crystal, case, method, remark, C_Q(⁷¹Ga) [MHz]
amorphous In-Ga-Zn oxide (In:Ga:Zn = 3:2:1), "Ga atom (bonded to 4 O; to 5 O without the defect; 3.62 Å from the defect) at interstitial H (charge -1; as H on metal; nearest metals Ga at 1.7 Å, Zn at 1.7 Å, Ga at 2.4 Å, In at 2.9 Å and In at 2.9 Å)", HSE06 on r2SCAN geometries, such values missed their lab check; a learned potential made the glass; usually not the lowest form at this charge, 12.8